First-principles data

Within r2SCAN, HfPd5Cu2 intermetallic [I4/mmm] is found to have a bare plasma frequency ω_pl of 2.90 eV, a square root of the mean-square Fermi velocity of 5.66 ×10⁵ m/s, a ρ·λ of 38.3 ×10⁻¹⁶ Ω m², a minimum plasma frequency of 2.66 eV, a largest intraband plasma frequency of 3.34 eV and a best-axis ρλ of 32.5 ×10⁻¹⁶ Ω m².
Mg12PdCu6 intermetallic [Im-3] was studied in r2SCAN, where its bare plasma frequency ω_pl equals 4.76 eV, its square root of the mean-square Fermi velocity equals 7.55 ×10⁵ m/s and its ρ·λ equals 18.0 ×10⁻¹⁶ Ω m².
LaCuGe (lanthanum copper germanide) [P-6m2] was studied in r2SCAN, where its bare plasma frequency ω_pl equals 2.42 eV, its square root of the mean-square Fermi velocity equals 3.31 ×10⁵ m/s, its ρ·λ equals 34.0 ×10⁻¹⁶ Ω m², its minimum plasma frequency equals 1.76 eV, its largest intraband plasma frequency equals 2.69 eV and its best-axis ρλ equals 31.0 ×10⁻¹⁶ Ω m².
Within r2SCAN, PrCuAl3 [I4mm] is found to have a bare plasma frequency ω_pl of 4.59 eV, a square root of the mean-square Fermi velocity of 7.89 ×10⁵ m/s, a ρ·λ of 19.8 ×10⁻¹⁶ Ω m², a minimum plasma frequency of 4.05 eV, a largest intraband plasma frequency of 4.83 eV and a best-axis ρλ of 18.5 ×10⁻¹⁶ Ω m².
Within r2SCAN, NbV3W2 intermetallic [Cmmm] is found to have a bare plasma frequency ω_pl of 6.40 eV, a square root of the mean-square Fermi velocity of 4.42 ×10⁵ m/s, a ρ·λ of 5.89 ×10⁻¹⁶ Ω m², a minimum plasma frequency of 6.00 eV, a largest intraband plasma frequency of 7.02 eV and a best-axis ρλ of 5.10 ×10⁻¹⁶ Ω m².
CeAu4Cd2 intermetallic [I4/mmm] was studied in r2SCAN, where its bare plasma frequency ω_pl equals 4.40 eV, its square root of the mean-square Fermi velocity equals 5.89 ×10⁵ m/s, its ρ·λ equals 16.0 ×10⁻¹⁶ Ω m², its minimum plasma frequency equals 4.28 eV, its largest intraband plasma frequency equals 4.63 eV and its best-axis ρλ equals 15.1 ×10⁻¹⁶ Ω m².
Within r2SCAN, Sc5NCl8 [C2/m] is found to have a bare plasma frequency ω_pl of 1.88 eV, a square root of the mean-square Fermi velocity of 3.42 ×10⁵ m/s, a ρ·λ of 52.3 ×10⁻¹⁶ Ω m², a minimum plasma frequency of 0.22 eV, a largest intraband plasma frequency of 3.24 eV and a best-axis ρλ of 18.1 ×10⁻¹⁶ Ω m².
Within r2SCAN, YFeCo3B [P6/mmm] is found to have a bare plasma frequency ω_pl of 2.43 eV, a square root of the mean-square Fermi velocity of 2.06 ×10⁵ m/s, a ρ·λ of 20.6 ×10⁻¹⁶ Ω m², a minimum plasma frequency of 2.40 eV, a largest intraband plasma frequency of 2.48 eV and a best-axis ρλ of 20.5 ×10⁻¹⁶ Ω m².
Within r2SCAN, Mg4Pt3 intermetallic [R-3m] is found to have a bare plasma frequency ω_pl of 5.11 eV, a square root of the mean-square Fermi velocity of 7.57 ×10⁵ m/s, a ρ·λ of 15.2 ×10⁻¹⁶ Ω m², a minimum plasma frequency of 4.36 eV, a largest intraband plasma frequency of 5.45 eV and a best-axis ρλ of 13.8 ×10⁻¹⁶ Ω m².
Within r2SCAN, Au3Ge (gold germanide) [Pmm2] is found to have a bare plasma frequency ω_pl of 6.82 eV, a square root of the mean-square Fermi velocity of 9.34 ×10⁵ m/s, a ρ·λ of 10.8 ×10⁻¹⁶ Ω m², a minimum plasma frequency of 6.55 eV, a largest intraband plasma frequency of 6.98 eV and a best-axis ρλ of 10.2 ×10⁻¹⁶ Ω m².
NdFe4P12 (neodymium iron phosphide) [Im-3] was studied in r2SCAN, where its bare plasma frequency ω_pl equals 1.59 eV, its square root of the mean-square Fermi velocity equals 1.72 ×10⁵ m/s and its ρ·λ equals 38.9 ×10⁻¹⁶ Ω m².
Pd2HfSn [Pmmn] was studied in r2SCAN, where its bare plasma frequency ω_pl equals 2.87 eV, its square root of the mean-square Fermi velocity equals 4.18 ×10⁵ m/s, its ρ·λ equals 26.8 ×10⁻¹⁶ Ω m², its minimum plasma frequency equals 2.51 eV, its largest intraband plasma frequency equals 3.06 eV and its best-axis ρλ equals 23.5 ×10⁻¹⁶ Ω m².
V2Mo2Al [C2/m] was studied in r2SCAN, where its bare plasma frequency ω_pl equals 2.39 eV, its square root of the mean-square Fermi velocity equals 1.82 ×10⁵ m/s, its ρ·λ equals 17.2 ×10⁻¹⁶ Ω m², its minimum plasma frequency equals 2.15 eV, its largest intraband plasma frequency equals 2.51 eV and its best-axis ρλ equals 15.7 ×10⁻¹⁶ Ω m².
Within r2SCAN+rVV10, CaZrSb2 (calcium zirconium antimonide) [R-3m] is found to have a bare plasma frequency ω_pl of 2.62 eV, a square root of the mean-square Fermi velocity of 6.12 ×10⁵ m/s, a ρ·λ of 45.1 ×10⁻¹⁶ Ω m², a minimum plasma frequency of 2.14 eV, a largest intraband plasma frequency of 2.83 eV and a best-axis ρλ of 38.9 ×10⁻¹⁶ Ω m².
Within r2SCAN, Sc2Eu2Ge2O [I4/mmm] is found to have a bare plasma frequency ω_pl of 1.17 eV, a square root of the mean-square Fermi velocity of 2.67 ×10⁵ m/s, a ρ·λ of 105 ×10⁻¹⁶ Ω m², a minimum plasma frequency of 0.95 eV, a largest intraband plasma frequency of 1.26 eV and a best-axis ρλ of 93.8 ×10⁻¹⁶ Ω m².
DyS2 (dysprosium disulfide) [P4/nmm] was studied in r2SCAN, where its bare plasma frequency ω_pl equals 5.47 eV, its square root of the mean-square Fermi velocity equals 12.9 ×10⁵ m/s, its ρ·λ equals 21.3 ×10⁻¹⁶ Ω m², its minimum plasma frequency equals 0.28 eV, its largest intraband plasma frequency equals 6.69 eV and its best-axis ρλ equals 14.2 ×10⁻¹⁶ Ω m².
Within r2SCAN, MgIr3P2 (magnesium iridium phosphide) [C2/m] is found to have a bare plasma frequency ω_pl of 2.91 eV, a square root of the mean-square Fermi velocity of 4.52 ×10⁵ m/s, a ρ·λ of 27.6 ×10⁻¹⁶ Ω m², a minimum plasma frequency of 1.66 eV, a largest intraband plasma frequency of 3.39 eV and a best-axis ρλ of 19.8 ×10⁻¹⁶ Ω m².
Tm4Rh7Ge6 (thulium rhodium germanide) [Im-3m] was studied in r2SCAN, where its bare plasma frequency ω_pl equals 2.82 eV, its square root of the mean-square Fermi velocity equals 3.27 ×10⁵ m/s and its ρ·λ equals 22.1 ×10⁻¹⁶ Ω m².
RhTi3S6 [R-3] was studied in r2SCAN, where its bare plasma frequency ω_pl equals 2.56 eV, its square root of the mean-square Fermi velocity equals 2.84 ×10⁵ m/s, its ρ·λ equals 22.5 ×10⁻¹⁶ Ω m², its minimum plasma frequency equals 2.44 eV, its largest intraband plasma frequency equals 2.62 eV and its best-axis ρλ equals 21.5 ×10⁻¹⁶ Ω m².
TiTaGeC [P-6m2] was studied in r2SCAN, where its bare plasma frequency ω_pl equals 5.03 eV, its square root of the mean-square Fermi velocity equals 4.92 ×10⁵ m/s, its ρ·λ equals 11.1 ×10⁻¹⁶ Ω m², its minimum plasma frequency equals 3.62 eV, its largest intraband plasma frequency equals 5.60 eV and its best-axis ρλ equals 9.13 ×10⁻¹⁶ Ω m².
Within r2SCAN, NbFe4Ir intermetallic [F-43m] is found to have a bare plasma frequency ω_pl of 2.83 eV, a square root of the mean-square Fermi velocity of 2.08 ×10⁵ m/s, a ρ·λ of 17.1 ×10⁻¹⁶ Ω m² and a transport spin polarisation of 61 %.
Zr2NbGa intermetallic [P4/mmm] was studied in r2SCAN, where its bare plasma frequency ω_pl equals 4.49 eV, its square root of the mean-square Fermi velocity equals 3.62 ×10⁵ m/s, its ρ·λ equals 9.65 ×10⁻¹⁶ Ω m², its minimum plasma frequency equals 2.99 eV, its largest intraband plasma frequency equals 5.08 eV and its best-axis ρλ equals 7.71 ×10⁻¹⁶ Ω m².
Mg6PtIn intermetallic [R-3m] was studied in r2SCAN, where its bare plasma frequency ω_pl equals 5.67 eV, its square root of the mean-square Fermi velocity equals 9.07 ×10⁵ m/s, its ρ·λ equals 14.6 ×10⁻¹⁶ Ω m², its minimum plasma frequency equals 5.14 eV, its largest intraband plasma frequency equals 5.92 eV and its best-axis ρλ equals 13.3 ×10⁻¹⁶ Ω m².
Within r2SCAN, Sr3Au4Ge4 (strontium gold germanide) [Immm] is found to have a bare plasma frequency ω_pl of 3.91 eV, a square root of the mean-square Fermi velocity of 5.64 ×10⁵ m/s, a ρ·λ of 19.1 ×10⁻¹⁶ Ω m², a minimum plasma frequency of 3.27 eV, a largest intraband plasma frequency of 4.44 eV and a best-axis ρλ of 15.9 ×10⁻¹⁶ Ω m².
Within r2SCAN, Tb3CuAl3Ge2 (terbium copper aluminum germanide) [P-62m] is found to have a bare plasma frequency ω_pl of 3.47 eV, a square root of the mean-square Fermi velocity of 4.92 ×10⁵ m/s, a ρ·λ of 20.8 ×10⁻¹⁶ Ω m², a minimum plasma frequency of 2.96 eV, a largest intraband plasma frequency of 3.70 eV and a best-axis ρλ of 18.3 ×10⁻¹⁶ Ω m².
Sr2Sc2Sb2S [I4/mmm] was studied in r2SCAN+rVV10, where its bare plasma frequency ω_pl equals 2.27 eV, its square root of the mean-square Fermi velocity equals 2.86 ×10⁵ m/s, its ρ·λ equals 30.7 ×10⁻¹⁶ Ω m², its minimum plasma frequency equals 1.38 eV, its largest intraband plasma frequency equals 2.60 eV and its best-axis ρλ equals 24.0 ×10⁻¹⁶ Ω m².
Within r2SCAN, Ba4Pd2Cu intermetallic [Cm] is found to have a bare plasma frequency ω_pl of 1.87 eV, a square root of the mean-square Fermi velocity of 3.07 ×10⁵ m/s, a ρ·λ of 46.6 ×10⁻¹⁶ Ω m², a minimum plasma frequency of 1.49 eV, a largest intraband plasma frequency of 2.23 eV and a best-axis ρλ of 34.6 ×10⁻¹⁶ Ω m².
Within r2SCAN, YRh6Zn5 intermetallic [Immm] is found to have a bare plasma frequency ω_pl of 4.56 eV, a square root of the mean-square Fermi velocity of 5.13 ×10⁵ m/s, a ρ·λ of 12.8 ×10⁻¹⁶ Ω m², a minimum plasma frequency of 4.07 eV, a largest intraband plasma frequency of 4.80 eV and a best-axis ρλ of 11.3 ×10⁻¹⁶ Ω m².
La3Ir2 intermetallic [R-3c] was studied in r2SCAN, where its bare plasma frequency ω_pl equals 2.64 eV, its square root of the mean-square Fermi velocity equals 4.42 ×10⁵ m/s, its ρ·λ equals 32.5 ×10⁻¹⁶ Ω m², its minimum plasma frequency equals 2.52 eV, its largest intraband plasma frequency equals 2.88 eV and its best-axis ρλ equals 28.8 ×10⁻¹⁶ Ω m².
HfTaB2 (hafnium tantalum boride) [Amm2] was studied in r2SCAN, where its bare plasma frequency ω_pl equals 5.08 eV, its square root of the mean-square Fermi velocity equals 6.32 ×10⁵ m/s, its ρ·λ equals 12.5 ×10⁻¹⁶ Ω m², its minimum plasma frequency equals 3.64 eV, its largest intraband plasma frequency equals 6.96 eV and its best-axis ρλ equals 6.93 ×10⁻¹⁶ Ω m².
Within r2SCAN, Pd3PtIn4 intermetallic [R-3m] is found to have a bare plasma frequency ω_pl of 7.48 eV, a square root of the mean-square Fermi velocity of 11.0 ×10⁵ m/s, a ρ·λ of 9.83 ×10⁻¹⁶ Ω m², a minimum plasma frequency of 7.14 eV, a largest intraband plasma frequency of 7.64 eV and a best-axis ρλ of 9.48 ×10⁻¹⁶ Ω m².
Within r2SCAN, Cu5Zn intermetallic [C2/m] is found to have a bare plasma frequency ω_pl of 8.84 eV, a square root of the mean-square Fermi velocity of 11.1 ×10⁵ m/s, a ρ·λ of 7.20 ×10⁻¹⁶ Ω m², a minimum plasma frequency of 8.45 eV, a largest intraband plasma frequency of 9.10 eV and a best-axis ρλ of 6.85 ×10⁻¹⁶ Ω m².